crystal; space group; system; method; remark; CBM depth below vacuum [eV]
ordered MgSe₀.₅Te₀.₅ (112̄0) surface; No. 160; 6.6 Å thick film; HSE; -; 3.01
CdMn2Br6; P-31m; sheet, 2 layers; HSE; -; 3.26
yttrium orthotantalate (YTaO₄); No. 109; (110) slab, 4.9 Å thick film; MGGAC; -; 2.96
cobalt trichloride (CoCl₃); No. 148; free-standing 2D crystal, 3 monolayers; HSE12s; -; 4.76
I6 Mg2 Mn1; -; free-standing 2D crystal; HSE; -; 2.86
scandium sesquiselenide (Sc₂Se₃); No. 11; (010) slab, 3.8 Å thick film; r2SCAN+D3(BJ)-ATM; -; 4.17
ordered Mg₀.₄Cd₀.₆S₀.₂Te₀.₈ (010) surface; No. 8; 9.0 Å thick film; HSE; -; 3.44
Bi2 S3 Sb4 Te6; No. 8; free-standing 2D crystal, 1 monolayer; PBEsol+D3(BJ); -; 4.42
LiHTe; Pmc21; (110) surface, 11.2 Å film; LDA; -; 3.08
CdAt2; R-3m; sheet, 2 layers; LAK; -; 3.85
Cu2 Mg1 Se2 (112̄0) surface; No. 166; 15.7 Å thick film; HSEsol; -; 4.09
O5 Se1 U1; No. 11; free-standing 2D crystal, 2 monolayers; HSE06+D3(BJ); -; 3.90
cadmium(II) iodide (CdI₂); No. 164; free-standing 2D crystal, 1 monolayer; LDA; -; 4.01
As2 Ba2 Mg1 (100) surface; No. 36; 4.5 Å thick film; SCAN+rVV10; -; 1.33
wurtsalt ZnZrN₂ (112̄0) surface; -; 6.5 Å thick film; LDA; -; 2.66
ordered GaSe₀.₅S₀.₅; No. 160; free-standing 2D crystal, 1 monolayer; rSCAN; doubtful; 3.55
Hf1 Se3 Sn1; No. 11; free-standing 2D crystal, 1 monolayer; rVV10; -; 4.82
Al1 Bi1 O3; -; (100)-oriented film, ≈8-Å-thick layer with the outermost Bi substituted by Y, indices in the ordered crystal's lattice basis; HSEsol; -; 2.90
Cu2 Hf1 S1 Se2 (001) surface; No. 12; 6.6 Å thick film; r²SCAN; -; 3.75
MgPb2SSe2; P3m1; (11-20) surface, 8.2 Å film; SCAN+rVV10; -; 3.33
Sn2 Sr1 Te3 (112̄0) surface; No. 164; 9.0 Å thick film; HSE; -; 2.91
Al2BAs3; I-4m2; (100) surface, 7.5 Å film; LDA; -; 4.91
ordered Cd₀.₂Zn₀.₈Se₀.₈Te₀.₂ (010) surface; No. 44; 8.2 Å thick film; GGA-PBEsol; -; 3.91
K1 S2 Yb1; -; (112̄0)-oriented film, thickness ~8 Å, Rb replacing the outermost K atoms; GGA-PBEsol; 4f levels left out; 2.08